Calculated properties

With BLYP, we obtain for tetragonal ZnSn5O6 (space group P4mm) a calculated smallest direct gap of 1.440 eV. With LDA, we obtain for an atomically thin sheet of Zn3FeBr8 a net magnetic moment of 0.33 μB/atom. Calculations on cubic ScMg2TaS6 (space group Fm-3m) with PBE yield a calculated band gap of 0.00 eV. With PBEsol, we obtain for trigonal CuCdInO3 (space group P3m1) a formation energy of -0.96 eV/atom.